Task: estimate the r2SCAN+rVV10 result for the reaction O-H* + SiMe3(NMe2) → O-SiMe3* + HNMe2 (first ligand exchange) on hydroxylated monoclinic ZrO2(001) with 7.5×10¹⁴ cm⁻² bridging OH groups (surface supercell of 1.07 nm²).
Answer: d(H–N) at the TS (bond formed) 1.05 Å, d(Si–O) at the TS (bond formed) 2.11 Å, transition-state interatomic distance of the O–H bond broken in the reaction 2.13 Å, transition-state interatomic distance of the Si–N bond broken in the reaction 1.90 Å and lower bound on the imaginary vibrational wavenumber of the transition state 90 cm^-1

Q: What does ωB97M-V//r2SCAN+rVV10 give for the reaction [C2H3O2]* + Ru(EtCp)(NC4H4) → EtCp* + [C2H3O2]Ru(NC4H4) (Ru(EtCp)(NC4H4) = (ethylcyclopentadienyl)(pyrrolyl)ruthenium) at a full inhibitor layer of acetic acid (bound by AcOH + NH2* → C2H3O2* + NH3; 4.3 per nm²) on non-crystalline Si3N4 with 4.3 surface NH2 and 4.3 surface NH per square nanometer (supercell area of 1.16 nm²) (remark: not checked against measurements; from a constrained structure, not a true saddle; its edge-sharing tetrahedra may be unusually reactive; one patch of a glass that a learned potential made; the slab has a lower form)?
A: The transition-state level, with the zero of energy at the separated reactants is 4.65 eV and the ΔE‡ (from the adsorbed state) is 5.64 eV.

Q: What does PBE0-D3(BJ)/SMD//B3LYP-D4 give for the aqueous reaction with reactants H2O2 and GeF3(SiH3) and products H2O and GeF3(OSiH3) (purely implicit solvation in pure water, undissociated molecules at 1 M) (remark: checked against only a few measurements)?
A: The ΔG_rxn at 25 °C is -384.4 kJ/mol.

Q: What does r2SCAN+rVV10 give for Pt(MeCp)Me3 adsorbed on bare bixbyite Y2O3(111) (coverage 0.52 × 10¹⁴ cm⁻², molecular state) (remark: partly dissociated, with a bond stretched by over 18%)?
A: The adsorption-induced deformation energy of the surface is 0.81 eV, the adsorbate distortion energy is 3.31 eV, the interaction term of the adsorption energy, with adsorbate and surface in their deformed geometries is -5.60 eV and the Ec^nl contribution to E_ads is -0.69 eV.

Q: What does r2SCAN meta-GGA give for an O atom (bonded to 2 Si at 1.59 to 1.64 Å with an angle of 143°; 3.4 Å into the amorphous SiO2 from the electrode's outer plane) in a stack of a-HfO2/a-SiO2 between TiN(001) electrodes with 1.7 extra O atoms per nm² (remark: one small model of the interface)?
A: The ground-state Bader charge of O is -1.68 e and the electron accumulation on the atom upon its core ionization, counted over bands within approx. 1 eV of the Fermi level is 0.00.

Q: What does DD-PBE0 on r2SCAN geometries give for an interstitial Ni atom in OSG (SiCOH) with two methyl groups per three Si atoms (charge +1, Fermi level at the gap centre, ⟨lowest-energy site⟩ averaged over the simulation cells) (remark: not checked against measurements; the glass is a bond-switching model)?
A: The solution energy relative to an isolated Ni atom is -1.87 eV.

Q: What does ωB97M-V//ωB97X-D3(BJ) give for gaseous SiMe2(OMe) (name: methoxodimethylsilicon) (remark: not checked against measurements)?
A: The vertical IE is 7.07 eV, the adiabatic IP is 5.83 eV, the electron affinity (vertical) is 0.36 eV, the electron affinity E(optimized neutral) − E(optimized anion) is 1.03 eV and the E(neutral) − E(anion) at the anion's equilibrium geometry is 1.59 eV.

Task: estimate the HSE06 hybrid DFT result for polar Pca2₁ Hf0.5Zr0.5O2 containing Er on 6.25% of cation sites together with compensating O-site vacancies on 1.56% of O sites (0 GPa, Hf15Zr15Er2O63 quasirandom supercell, single configuration, single domain, 1-axis on the long axis, 3-axis on the polarization vector as defined from cubic fluorite) (remark: not checked against measurements).
Answer: elastic stiffness constant C11 351 GPa, elastic stiffness constant C22 396 GPa, elastic stiffness constant C33 394 GPa, elastic stiffness constant C23 129 GPa, elastic stiffness constant C13 105 GPa and elastic stiffness constant C12 138 GPa

Q: What does ωB97M-V//ωB97X-D3(BJ) give for TaCl3⁺ → TaCl2⁺ + Cl (gas phase) (remark: not checked against measurements)?
A: The ΔE of dissociation at 0 K is 4.99 eV.

Q: What does RPBE + defect scattering theory give for Zr on Al's site in Al3Zr in I4/mmm (the 4e Al site, D023 structure) (remark: not checked against measurements)?
A: The average residual resistivity per at.% over crystal directions, dilute limit is 28.3 μΩ cm per at.%.

Task: estimate the ωB97M-V//ωB97X-D3(BJ) result for the gas-phase dissociative ionization e⁻ + TiCl3(NHtBu) → TiCl3⁺ + NHtBu + 2 e⁻ (remark: not checked against measurements).
Answer: thermochemical onset at 0 K 12.34 eV

Task: estimate the rev-vdW-DF2//r2SCAN+rVV10 result for the etch step *MoF3 + *F → MoF4(g) (the Mo is an adatom, and takes F from the terrace) on Mo(110) with 0.9 F/nm² on the terrace (cell area 1.12 nm²) (remark: not checked against measurements; the open-shell product is less sure; the path was followed in a higher electronic state).
Answer: overall barrier including desorption (largest rise from any state to a later one) 4.01 eV

Q: What does PBE0-D3(BJ)//ωB97X-D3(BJ) give for the gas-phase dissociative ionization e⁻ + SiH2I2 → SiH2I + I⁺ + 2 e⁻ (remark: not checked against measurements)?
A: The thermochemical onset at 0 K is 13.41 eV.

Task: estimate the r2SCAN on r2SCAN+rVV10 geometries result for the reaction Si-C + HF → Si-F + H-C of one molecule with one Si-C bond in amorphous SiOCN with 11% H (modelled as Si40O40N18C10H14) (at one 1.86 Å bond picked as typical, with the attacked Si bonded to 2 O, 1 N and 1 C, and the leaving C to 2 H and 2 Si at angles of 109°, 110° and 112° to the bond) (remark: the same calculation in r2SCAN+rVV10 missed its lab check on reaction energies; the glass is a bond-switching model).
Answer: overall reaction energy from the free gas molecule and guest-free glass to the product (negative if downhill) -0.56 eV

Task: estimate the r2SCAN+rVV10 result for one V atom on free-standing monolayer h-BN with a divacancy (where it lands).
Answer: q_Bader(V) 1.28 e, Hirshfeld-partitioned spin magnetization on V 2.48 μ_B, net spin magnetization 3 μ_B, minimum V–N separation 1.90 Å and minimum V–B separation 2.32 Å

Q: What does RPBE//rev-vdW-DF2 give for the formation of OH* and C* from COH* on the Si-terminated (011) facet of RhSi in the MnP structure (axis convention b < a < c) (remark: not checked against measurements)?
A: The ΔEr (each adsorbed species calculated separately) is -0.93 eV.